First-principles data

We ran DFT-r2SCAN on an In atom (bonded to 5 O; to 4 O without the defect; 2.79 Å from the defect) at interstitial H (charge -1; as a hydroxyl; nearest metals Ga at 2.5 Å, Zn at 2.6 Å, Ga at 2.6 Å, In at 2.8 Å and Ga at 3.0 Å) in amorphous InGaZnO₄ generated with a cooling rate of 270 K/ps (remark: such values missed their lab check, which had only other elements; a learned potential made the glass; metals trap two of the electrons, and in HSE06 such forms are almost never as stable as charge +1; includes a lasting rearrangement of the glass) and found that its quadrupole coupling constant C_Q of ¹¹⁵In is 304 MHz and its quadrupolar asymmetry is 0.52.
When an In atom (bonded to 7 O; to 6 O without the defect; 3.46 Å from the defect) at an O vacancy holding two H (charge 0; as two H on metals; the missing O was bonded to 4 In; nearest metals In at 2.1 Å, In at 2.2 Å, In at 2.6 Å, In at 2.6 Å and In at 3.5 Å) in amorphous In-Ga-O with In:Ga = 2:1 is calculated with LAK on r2SCAN geometries (remark: such values missed their lab check, which had only other elements; a learned potential made the glass), the quadrupole coupling constant C_Q of ¹¹⁵In is -140 MHz.
When an In atom (bonded to 4 O and 1 H; to 5 O without the defect; 1.98 Å from the defect) at interstitial H (charge -1; as H on metal; nearest metals In at 1.9 Å, In at 2.0 Å, Ga at 3.2 Å, Ga at 3.3 Å and In at 3.3 Å) in a-In–Ga–Zn–O with cation ratio In:Ga:Zn = 2:1:1 is calculated with DFT-r2SCAN (remark: such values missed their lab check, which had only other elements; a learned potential made the glass; usually not the lowest form at this charge; the sign means little, as η is near 1), the quadrupole coupling constant C_Q of ¹¹⁵In is 328 MHz and the quadrupolar asymmetry is 0.95.
We ran LAK on r2SCAN geometries on an In atom (bonded to 5 O at 2.05 to 2.34 Å) in a-In–Ga–Zn–O with cation ratio In:Ga:Zn = 3:1:2 (defect-free, quenched sample 7) (remark: such values missed their lab check, which had only other elements; a learned potential made the glass; the sign means little, as η is near 1) and found that its quadrupole coupling constant C_Q of ¹¹⁵In is -156 MHz.
We ran LAK on r2SCAN geometries on an In atom (bonded to 5 O; to 6 O without the defect; 2.55 Å from the defect) at an O vacancy holding one H (charge -1; as H on metal; the missing O was bonded to 3 In and 1 Ga; nearest metals Ga at 2.3 Å, In at 2.3 Å, In at 2.4 Å, In at 2.5 Å and Zn at 3.1 Å) in a-In–Ga–Zn–O with cation ratio In:Ga:Zn = 1:2:1 (remark: such values missed their lab check, which had only other elements; a learned potential made the glass; it may ionize in a larger cell; metals trap two of the electrons, and in HSE06 such forms are almost never as stable as charge +1; includes a lasting rearrangement of the glass) and found that its quadrupole coupling constant C_Q of ¹¹⁵In is 160 MHz.
When an In atom (bonded to 6 O; 3.65 Å from the defect) at an O vacancy holding two H (charge 0; as two H on metals; the missing O was bonded to 1 In and 3 Ga; nearest metals Ga at 2.1 Å, Ga at 2.1 Å, In at 2.3 Å, Ga at 2.8 Å and In at 3.5 Å) in amorphous In-Ga-O with In:Ga = 1:5 is calculated with HSE06 on r2SCAN geometries (remark: such values missed their lab check, which had only other elements; a learned potential made the glass), the quadrupole coupling constant C_Q of ¹¹⁵In is 191 MHz.
When an In atom (bonded to 5 O; 3.90 Å from the defect) at an O vacancy holding one H (charge +1; as H on metal; the missing O was bonded to 1 In, 1 Ga and 2 Zn; nearest metals Ga at 1.7 Å, Zn at 2.1 Å, In at 2.5 Å, Zn at 2.8 Å and Zn at 3.5 Å) in a-In–Ga–Zn–O with cation ratio In:Ga:Zn = 4:2:3 is calculated with DFT-r2SCAN (remark: such values missed their lab check, which had only other elements; a learned potential made the glass), the quadrupole coupling constant C_Q of ¹¹⁵In is 233 MHz and the quadrupolar asymmetry is 0.83.
When an In atom (bonded to 5 O; 3.94 Å from the defect) at an O vacancy (charge 0; the missing O was bonded to 3 Ga; nearest metals Ga at 1.4 Å, Ga at 1.6 Å, Ga at 3.3 Å, Zn at 3.3 Å and Zn at 3.3 Å) in amorphous In-Ga-Zn oxide (In:Ga:Zn = 1:3:2) is calculated with DFT-r2SCAN (remark: such values missed their lab check, which had only other elements; a learned potential made the glass), the quadrupole coupling constant C_Q of ¹¹⁵In is -219 MHz and the quadrupolar asymmetry is 0.53.
We ran LAK on r2SCAN geometries on an In atom (bonded to 6 O at 2.08 to 2.24 Å) in amorphous In-Ga oxide (In:Ga = 3:1) (defect-free, quenched sample 3) (remark: such values missed their lab check, which had only other elements; a learned potential made the glass) and found that its quadrupole coupling constant C_Q of ¹¹⁵In is -184 MHz.
We ran HSE06 on r2SCAN geometries on an In atom (bonded to 4 O; 3.94 Å from the defect) at an O vacancy holding one H (charge +1; as H on metal; the missing O was bonded to 4 In and 1 Zn; nearest metals Zn at 1.9 Å, In at 2.4 Å, In at 2.6 Å, In at 2.8 Å and In at 2.8 Å) in amorphous In-Zn-O with In:Zn = 5:1 (remark: such values missed their lab check, which had only other elements; a learned potential made the glass) and found that its quadrupole coupling constant C_Q of ¹¹⁵In is 332 MHz.
We ran HSE06 on r2SCAN geometries on an In atom (bonded to 6 O; 3.28 Å from the defect) at interstitial H (charge -1; as H on metal; nearest metals Ga at 1.7 Å, In at 2.0 Å, Ga at 2.7 Å, In at 3.3 Å and In at 3.3 Å) in amorphous In-Ga oxide (In:Ga = 1:1) (remark: such values missed their lab check, which had only other elements; a learned potential made the glass; usually not the lowest form at this charge; the sign means little, as η is near 1) and found that its quadrupole coupling constant C_Q of ¹¹⁵In is 199 MHz.
When an In atom (bonded to 5 O; to 6 O without the defect; 3.25 Å from the defect) at an O vacancy holding one H (charge -1; as H on metal; the missing O was bonded to 3 In; nearest metals In at 2.0 Å, In at 2.0 Å, In at 2.2 Å, In at 3.3 Å and In at 3.8 Å) in amorphous In-Zn-O with In:Zn = 2:1 is calculated with LAK on r2SCAN geometries (remark: such values missed their lab check, which had only other elements; a learned potential made the glass; the structure isn't a minimum in HSE06; it may ionize in a larger cell; metals trap two of the electrons, and in HSE06 such forms are almost never as stable as charge +1; includes a lasting rearrangement of the glass), the quadrupole coupling constant C_Q of ¹¹⁵In is -289 MHz.